Computed values

ordered W0.5Mo0.5STe in P3m1, Bi_W, 1 in 4; GGA-PBEsol (remark: doubtful: it includes the strain energy of another functional's geometry); substitutional energy 3.96 eV
MgZn5Te6 in P1, As_Te (site 6 of 6), 1 in 12; SevenNet-0 (machine-learned potential); substitutional energy 0.97 eV
Nb2CS2 in R-3m, Cl substituting for S, 1 in 14; r2SCAN+rVV10 (remark: doubtful: it includes the strain energy of another functional's geometry); substitutional energy -0.61 eV
YCI, Lu_Y in a sheet, 1 in 8; RPBE (remark: doubtful: it includes the strain energy of another functional's geometry); substitutional energy 0.24 eV
ordered W0.5Mo0.5Te2, Sb_Mo in a sheet, 1 in 6; PET-OMat-S (machine-learned potential); substitutional energy 2.12 eV
CuAlCr4S8 in I-4m2, Sn_Cr, 1 in 8; SevenNet-l3i5 (machine-learned potential); substitutional energy 1.42 eV
AuSn4 in C2/c, As_Sn, 1 in 24; GGA-PBEsol; substitutional energy 0.35 eV
SrZrPd4Ga4 in Cmm2, Pt_Pd (site 2 of 3), 1 in 12; PET-OMat-S (machine-learned potential); substitutional energy -0.44 eV
BaPbSn2O6 in I-42m, Ta_Sn, 1 in 6; vdW-DF-C09 (remark: doubtful: it includes the strain energy of another functional's geometry); substitutional energy -4.94 eV
GaAlPAs in R3m, Ge substituting for Al, 1 in 7; r²SCAN; substitutional energy 2.30 eV
TaMoSe4 in P-6m2, As_Se (next to 3 Ta), 1 in 16; vdW-DF-C09 (remark: doubtful: it includes the strain energy of another functional's geometry); substitutional energy 1.68 eV
ordered Ge0.2Si0.8C in P3m1, Ga_Si (site 2 of 4), 1 in 16; PET-MAD-S 1.6 (machine-learned potential); substitutional energy 1.86 eV
HfWO5 in Pmma, Mo_W, 1 in 4; GGA-PBEsol (remark: doubtful); substitutional energy 0.94 eV
elpasolite K2NaAlF6, Ca_Na, 1 in 4; PET-OMat-S (machine-learned potential); substitutional energy -0.69 eV
t-ZrO2, F_O, 1 in 16; GGA-PBEsol; substitutional energy 1.62 eV
rhombohedral perovskite CsGeBr3, Sb_Ge, 1 in 7; DFT-LDA (remark: doubtful: it includes the strain energy of another functional's geometry); substitutional energy 1.17 eV
monteponite (CdO), F_O, 1 in 16; PBE+D3(BJ) (remark: doubtful: it includes the strain energy of another functional's geometry); substitutional energy -1.30 eV
ZrSnS2Se2 in Pm, I substituting for Se (next to 2 Sn and 1 Zr), 1 in 8; r2SCAN+rVV10 (remark: doubtful: it includes the strain energy of another functional's geometry); substitutional energy -0.56 eV
Ge2HfN4 in Cc, O substituting for N (site 4 of 4), 1 in 16; MACE-MPA-0 (machine-learned potential); substitutional energy -2.03 eV
monoclinic CsH2PO4 in P2_1/m, Ge_P, 1 in 4; SevenNet-0 (machine-learned potential); substitutional energy 3.78 eV
Ga2PSb in P3m1, Mg substituting for Ga (next to 3 P and 1 Sb), 1 in 18; GGA-PBEsol; substitutional energy -0.67 eV
Cu2Al3 in P-3m1, In substituting for Cu, 1 in 12; PET-OMat-S (machine-learned potential); substitutional energy 2.49 eV
MoSTe in P-3m1, Se_S, 1 in 8; PBE+D3(BJ); substitutional energy 0.37 eV
Ge2Si in I-4m2, Sb_Ge (next to 4 Ge), 1 in 20; GGA-PBEsol; substitutional energy 0.88 eV